crystal, symmetry, system, method, remark, result
hydroxylated m-HfO2(-111) with 2.3 terminal and 2.3 bridging OH groups per nm², -, "band of the bend of OH bonded to Hf (one mode per cell) at the reacting site before the step O-H* + TiCl4 → O-TiCl3* + HCl, 1.3 nm² cell", PBEsol, "not checked against measurements; rough, from few k-points", in-plane infrared intensity Ix + Iy per cell 75 km/mol
"amorphous mixed oxide of indium, gallium and zinc in the atomic proportions 2:3:1", -, "In atom (bonded to 6 O at 2.04 to 2.40 Å), defect-free, quenched sample 3", LAK on r2SCAN geometries, "such values missed their lab check, which had only other elements; a learned potential made the glass", indium-115 quadrupolar coupling C_Q 229 MHz
the gas-phase oxidative addition Ru(PhEt) + SiHCl3 → RuH(SiCl3)(PhEt), -, PhEt: ethylbenzene, ωB97X-D3(BJ), -, reacting Si-H bond distance in reactant 2 1.47 Å; Mayer bond order (MBO) of the reactive Si–H bond in the second reactant 0.94; Hirshfeld charge on Si in the second reactant 0.35 e
luzonite AlGa3As4, -, "vanadium-on-Ga substitution, an ordered alloy, with the pure elements as reservoirs", HSE06, a hybrid suits this metal reservoir poorly; not checked against measurements, defect formation energy with EF halfway between the VBM and CBM 0.27 eV; most stable charge state with the Fermi level at midgap 0.00 e; defect formation energy of the 0 charge state for EF at the valence band edge 0.27 eV; defect formation energy of the -1 charge state for EF at the valence band edge 1.60 eV
"Mo-substituted ZnO (P63mc, Zn-site dopant fraction 1.39%, dopant density 5.9×10²⁰ cm⁻³)", -, "periodic array of neutral dopants, at the undoped r2SCAN lattice, site symmetry 3m, no spin-orbit coupling", TASK on r2SCAN geometries, not checked against measurements, Fermi level relative to the conduction band minimum of the undoped host at the same electron concentration with a jellium background 1.149 eV
reaction CH3OH* → CH3O* + H* on Ru(10-15) precovered with 0.6 p-cymene per nm², -, "1.69 nm² cell, cymene: p-cymene", rev-vdW-DF2, this method missed its lab check on clean surfaces' barriers; the search may have missed a lower arrangement of the layer; the clean surface's cell may differ in width, difference in gas-referenced transition-state energy between the covered and clean surfaces (covered − clean) 0.21 eV
w-aluminum nitride, -, "Co_i, charge +1, 2 unpaired electrons, no free-carrier scattering, 1e20 defects/cm³", HSE06 (partly with r2SCAN force constants) + T-matrix and Boltzmann transport, the same calculation in r2SCAN missed its lab check on dopants that give free carriers; the defect's scattering is probably a little low; leaves out scattering by the defect's spin or reorientation, mean defect scattering rate of 2 THz phonons 0.76 ns⁻¹; mean defect scattering rate of 3 THz phonons 5.4 ns⁻¹; mean defect scattering rate of 4 THz phonons 40 ns⁻¹; mean defect scattering rate of 6 THz phonons 130 ns⁻¹; mean defect scattering rate of 8 THz phonons 110 ns⁻¹; mean defect scattering rate of 12 THz phonons 120 ns⁻¹
molecular N2 interstitial defect in amorphous GaZnO (Ga/Zn = 1/5), -, "Fermi level at the conduction band minimum, against N2 gas", DD-PBE0, a learned potential made the glass; not checked against measurements; without dispersion, σ(E_f) across void-adjacent sites for q = 0 0.38 eV
aluminum, Fm-3m, Si_Al, r2SCAN, -, "Si site moment, m(Si) 0 μB; defect relaxation volume -2.4 Å3; shortest silicon-aluminum distance 2.81 Å"
pentatitanium trisilicide, P6_3/mcm, "N bound to the Ti vacancy, the lowest of the inequivalent Ti sites, N next to 5 Ti", RPBE on rescaled r2SCAN geometries, not checked against measurements; includes the vacancy's move to another kind of site; a site further from the vacancy may bind it more, "interstitial N–vacancy binding energy without zero-point correction (positive = attractive) -1.00 eV; N–vacancy binding energy (relative to interstitial N, positive for attraction, with r2SCAN ZPE correction) -1.00 eV"
amorphous SiO2 surface model (OH coverage = 4.1 nm⁻²), -, "band of the symmetric Si-Cl stretch of Cl bonded to Si (the higher in wavenumber of 2 such; one mode per cell) at the reacting site after the step O-H* + Si2Cl6 → O-Si(SiCl3)Cl2* + HCl (SiCl3 = trichlorosilyl), 1.5 nm² cell", rev-vdW-DF2, "one small patch, and a learned potential made the glass; the product may have lower forms", average length of the bonds undergoing the stretching vibration 2.054 Å
the reaction HCHO* → CH2* + O* on Mo(110) precovered with 6.2 Br per nm², -, 1.12 nm² cell, harmonic transition-state theory on r2SCAN+rVV10//rev-vdW-DF2, the same calculation in rev-vdW-DF2 missed its lab check on clean surfaces' barriers; any barrier to entering the layer is left out, decadic logarithm of the reactive sticking coefficient at 300 °C in the absence of blocking by the layer 0.0
alpha-Al2O3, R-3c, "C on O's site next to Y on Al's site, charge -1, spin 1/2, about C1 symmetry, nucleus: Y with 5 O at 2.07 to 2.29 Å and 1 C at 2.20 Å, part of the defect, 2.2 Å from the atom with the most spin", HSE06, the isotropic part lacks core polarization, ⁸⁹Y isotropic hyperfine coupling constant -93.0 MHz; ⁸⁹Y dipolar hyperfine coupling constant T (A∥ = A_iso + 2T) -10.9 MHz
Si at the Σ13 (510)[001] symmetric tilt grain boundary in fcc Cu, -, "substituting for Cu, 3.07 solute atoms per nm²", r2SCAN + Landauer transport, this method missed its lab check on pure metals' clean boundaries; may not be converged, ΔRA relative to the clean boundary 0.151 fΩ m²; specific resistance (resistance × area) 0.263 fΩ m²; mean probability of electron backscattering at the interface 22.9 %; Landauer conductance divided by cross-sectional area 0.8708 ×10¹⁵ S/m²
saddle point for F migration into the Al-terminated (110) surface of Al3Ti, -, "1.4 F atoms/nm², between its most stable site up to 2.15 Å deep and that 2.15 to 5 Å deep", rev-vdW-DF2, -, "lower of the two F vibrational frequencies perpendicular to the path (host atoms fixed) 217 cm-1; frequency ν of the stiffer of the two F vibrations perpendicular to the diffusion path, host held fixed 355 cm-1"
amorphous Ga-Zn oxide (Ga:Zn = 5:1), -, "O atom (bonded to 3 Ga; 2.71 Å from the defect) at interstitial H (charge -1; as H on metal; nearest metals Ga at 1.6 Å, Ga at 2.7 Å, Ga at 3.2 Å, Ga at 3.2 Å and Zn at 3.4 Å)", r2SCAN, such values missed their lab check; a learned potential made the glass; usually not the lowest form at this charge; includes a lasting rearrangement of the glass, C_Q(¹⁷O) 5.37 MHz; electric field gradient asymmetry parameter 0.39
PF2 adsorbate on Rh(100), -, -, rev-vdW-DF2, -, "d_min(P–Rh), adsorbate P to surface Rh 2.33 Å; F–P bond length in the adsorbate 1.63 Å"
hydrogen interstitial (H_i) in a-In-Mg-Zn-O with In:Mg:Zn = 3:1:2, -, mean over sites, HISS, "a learned potential made the glass; not checked against measurements; leaves out levels buried in the valence band, so may be too shallow; some of its traps are shallow in r2SCAN, and may ionise in a larger cell", "occupied defect-level position referred to E_CBM (Kohn-Sham), q = -1, as a hydroxyl beside two trapped electrons -1.27 eV"
one Hf adatom on free-standing monolayer h-BN with a tetravacancy (one N and its three neighbours removed) with O substituted at all 6 rim sites, -, -, RPBE on r2SCAN+rVV10 geometries, the same calculation in r2SCAN+rVV10 missed its lab check, "Eb at the lowest-energy site, relative to the free atom (positive = bound) 0.54 eV; transition-state energy for penetration relative to the free atom 0.08 eV; energy relative to an adatom on the pristine sheet at its deepest site -0.42 eV; energy of the penetration transition state referenced to the adatom on the pristine sheet 0.20 eV"
reaction Pt(CH3)2(CO)2* → Pt(CH2)(CH3)(CO)2* + H* on Si-terminated PtSi(011) (axes b < a < c) precovered with 15.8 Si per nm², -, 1.58 nm² cell, harmonic transition-state theory on RPBE//rev-vdW-DF2, "the surface itself rearranges; the search may have missed a lower arrangement of the layer; a lower path, on which other bonds change too, may exist; may be too fast, as any rise to the separated fragments isn't counted", lg(k_fwd/s⁻¹) at 200 °C -2.4; lg(k_fwd/s⁻¹) at 300 °C 0.3; lg(k_fwd/s⁻¹) at 400 °C 2.1; reactive sticking coefficient at 300 °C (log10) -17.9
interfacial diffusion of Si at the Mo(110)/TaN(0001) coincidence interface with Ta-terminated WC-type TaN, -, "matched at 15:14 surface cells, rotated by 0.4°, TaN strained by 1.4% and -0.7%", RPBE, the same calculation in r2SCAN missed its lab check; an idealized interface, energy of substitutional Si above the most favourable Si configuration there 0.00 eV; relative stability of the Si_Mo–V_Mo pair (energy above the most stable Si state there) 2.48 eV; energy of the Si interstitial/interstitialcy relative to the lowest-energy Si configuration there 2.77 eV
amorphous InGaZnO4 with 6.9 OH per nm², -, "W atom (in F4W; bonded to 4 F, and to 2 O of the surface) of the adsorbed product of the step O-H* + O-WF5* → (O)2WF4* + HF (earlier: WF6 binds at O-H and loses F as HF), coverage 0.86 per nm²", r2SCAN ΔSCF on r2SCAN+rVV10 geometries, "its lab check passed, but had no case like this; one small patch, and a learned potential made the glass; the surface is metastable, as it has a lower form; its calibration, in a metal, may not carry over; the product may have lower forms; less sure, as electrons probably drifted into a level that the hole pulls down; functionals disagree widely; less sure for a transition metal in a compound", "EB(W 4f7/2) (adsorbate-free surface E_vac = 0, calibrated to one experimental line) 41.73 eV"
"SiCl2N(CH3)2_ad → N(CH3)2_ad + SiCl2_ad on NiSi(010) (Ni/Si-term., b < a < c)", -, -, r2SCAN+rVV10//rev-vdW-DF2, the same calculation in rev-vdW-DF2 missed its lab check, energy barrier for the surface reaction from the adsorbed initial state 0.47 eV
a-SrTiO3, -, "reaction Sr-O + NH3 → Sr-NH2 + H-O of one molecule with one Sr-O bond, mean over 3 typical bonds", rev-vdW-DF2 on r2SCAN+rVV10 geometries, "barely checked against measurements; a learned potential made the glass; probably about 0.2 eV too low, to judge by coupled cluster on molecules; the search is unsure in glasses with a metal; at some sites the attacked bond doesn't fully break", ETS (vs. free gas + empty glass) 1.78 eV
otherwise H-passivated (110) surface of Si, -, "band of the Si-H stretch of SiH bonded to Ge and two Si (one mode per cell) at the reacting site before the step Br* + H* → HBr(g) (at two bonded surface atoms (Ge-Br and Ge-H)), 1.3 nm² cell", PBEsol, -, harmonic wavenumber 2097 cm-1
4H-silicon carbide, -, "(Si_C + Mg_Si) complex, 4H polytype, charge +3, spin 1/2, on the quasi-cubic site of C and the quasi-cubic site of Si, about Cs symmetry, nucleus: C with 4 Si at 1.91 to 1.93 Å and 1 Mg at 2.52 Å, 1.91 Å from the atom with the most spin, mean of 2 alike", r2SCAN on HSE06 geometries, -, net spin within the atom's Voronoi cell 0.033 electrons
interstitial H in amorphous In-Ge oxide (In:Ge = 5:1), -, 155-atom sample no. 3, HISS, "a learned potential made the glass; the activation energy is too high, to judge by measurements on In-Ga-Zn oxides", "percolation barrier for migration, referenced to the deepest site, charge +1 1.29 eV"
amorphous In-Ga oxide (In:Ga = 1:2), -, "Ga atom (bonded to 4 O; to 5 O without the defect; 2.68 Å from the defect) at an O vacancy holding one H (charge -1; as H on metal; the missing O was bonded to 2 In and 1 Ga; nearest metals In at 1.9 Å, In at 1.9 Å, Ga at 1.9 Å, In at 3.3 Å and Ga at 3.5 Å)", HSE06 on r2SCAN geometries, "such values missed their lab check; a learned potential made the glass; metals trap two of the electrons, and in HSE06 such forms are almost never as stable as charge +1", ⁷¹Ga quadrupolar coupling constant C_Q 30.2 MHz
V_Al near the interface of coherently strained Al0.25Ga0.75N on GaN(0001), -, "4.2 Å into the Al0.25Ga0.75N from interface 1, the Ga face, (0001), of GaN against Al0.25Ga0.75N, at a site bonded to 4 N", HSE06, one site in one model; the defect moves or rebonds away from this site, "net spin polarization N↑ − N↓ in charge state +2 1 μB; shortest N–N internuclear distance across the vacancy with defect charge q = +2 1.41 Å; highest Hirshfeld atomic spin density, on N, q = +2 0.42 μB"
Hf(HCl)(NH2)Cp2Cl adsorbed on Hf/N-terminated HfN(100), -, -, optB88-vdW//rev-vdW-DF2, "the same calculation in rev-vdW-DF2 missed its lab check; an adsorbate's ring lies on the surface, and has nearly left its metal; some starts fell apart, so it may be short-lived", "energy of formation from Hf(s), CH4(g), HCl(g), NH3(g) and H2(g) 4.09 eV"
fluorine interstitial (F_i) in a-In-Ga-Zn-O with In:Ga:Zn = 5:1:6, -, "charge -1, as a fluoride ion, with F bonded to Zn at 1.95 Å, Zn at 1.97 Å", r2SCAN, a learned potential made the glass, "highest local vibrational mode frequency of the defect (harmonic, frozen host) 423 cm-1; QTAIM charge of that F atom -0.79 e"
bare Pd(111), -, "ordered monolayer of the amine C12H27N (R-NH2 → RNH2*, R = dodecyl)", BEEF-vdW on rev-vdW-DF2 geometries, this kind of calculation missed its lab check; r2SCAN+rVV10's magnetism here may be an artefact, "surface density that minimises the energy per adsorbed molecule (3.81, 4.36 and 5.09 compared) 3.81 molecules/nm²"